First-principles data

BaTi<sub>4</sub>(PO<sub>4</sub>)<sub>6</sub> [R-3, rhombohedral] by DFT-r2SCAN → highest phonon frequency 1239 cm-1, highest longitudinal phonon frequency at gamma 1238 cm-1, mean phonon frequency 496 cm-1, Debye temperature of the mean phonon frequency 952 K, widest phonon gap 305 cm-1, zero point energy 92.3 meV/atom
NaSbO2 [C2/c] by DFT-r2SCAN → highest phonon frequency 661 cm-1, highest longitudinal phonon frequency at gamma 661 cm-1, mean phonon frequency 271 cm-1, Debye temperature of the mean phonon frequency 520 K, widest phonon gap 13 cm-1, zero point energy 50.5 meV/atom
ScGaCr<sub>2</sub>O<sub>6</sub> [R3, rhombohedral] by r²SCAN+U → highest phonon frequency 704 cm-1, highest longitudinal phonon frequency at gamma 697 cm-1, mean phonon frequency 399 cm-1, Debye temperature of the mean phonon frequency 766 K, widest phonon gap 21 cm-1, zero point energy 74.3 meV/atom
Ca3BiO6 [R-3] by DFT-r2SCAN (remark: may be too low, without LO-TO splitting) → highest phonon frequency 595 cm-1
YNiSi [Pnma] by DFT-r2SCAN → highest phonon frequency 342 cm-1, mean phonon frequency 191 cm-1, Debye temperature of the mean phonon frequency 366 K, widest phonon gap 40 cm-1, zero point energy 35.5 meV/atom, isochoric specific heat at 298 K 0.393 J/(g K)
potassium trifluoroberyllate [P2<sub>1</sub>2<sub>1</sub>2<sub>1</sub>, orthorhombic] by DFT-r2SCAN → highest phonon frequency 1029 cm-1, highest longitudinal phonon frequency at gamma 1029 cm-1, mean phonon frequency 346 cm-1, Debye temperature of the mean phonon frequency 665 K, widest phonon gap 62 cm-1, zero point energy 64.4 meV/atom
PtSi3P2 [P1] by DFT-r2SCAN → highest phonon frequency 525 cm-1, highest longitudinal phonon frequency at gamma 525 cm-1, mean phonon frequency 311 cm-1, Debye temperature of the mean phonon frequency 597 K, widest phonon gap 15 cm-1, zero point energy 57.9 meV/atom
MnVS<sub>3</sub> [P2<sub>1</sub>/m, monoclinic] by DFT-r2SCAN → highest phonon frequency 404 cm-1
CoAl<sub>2</sub>Cr<sub>3</sub>S<sub>8</sub> [R3m, rhombohedral] by DFT-r2SCAN → highest phonon frequency 448 cm-1, highest longitudinal phonon frequency at gamma 444 cm-1, mean phonon frequency 263 cm-1, Debye temperature of the mean phonon frequency 505 K, widest phonon gap 17 cm-1, zero point energy 49.0 meV/atom
TbN [Fm-3m] by DFT-r2SCAN → highest phonon frequency 567 cm-1, highest longitudinal phonon frequency at gamma 504 cm-1, mean phonon frequency 267 cm-1, Debye temperature of the mean phonon frequency 512 K, widest phonon gap 0 cm-1, zero point energy 49.6 meV/atom
Sr2MnMoO6 [I4/m] by r²SCAN+U → highest phonon frequency 783 cm-1, mean phonon frequency 310 cm-1, Debye temperature of the mean phonon frequency 595 K, widest phonon gap 0 cm-1, zero point energy 57.6 meV/atom, isochoric specific heat at 298 K 0.478 J/(g K)
Y<sub>4</sub>IrIn [F-43m, cubic] by DFT-r2SCAN → highest phonon frequency 194 cm-1, mean phonon frequency 113 cm-1, Debye temperature of the mean phonon frequency 218 K, widest phonon gap 10 cm-1, zero point energy 21.1 meV/atom, isochoric specific heat at 298 K 0.220 J/(g K)